First-principles data

Mg2SiO4 (P-3m1), at 7.5 GPa; MACE-MPA-0 (machine-learned potential); enthalpy relative to the Pnma phase: 71.80 meV atom⁻¹